DFT results

crystal & space group & functional & remark & energy of mixing ΔE$_{mix}$ (reference states: ScZrNi$_2$ and ScHfNi$_2$, both in space group P4/mmm) [meV atom⁻¹] \\
\hline
Sc3HfZr2Ni6 & C2/m & HSE & doubtful: the cell and its end members may not have kept one structure & -9.750 \\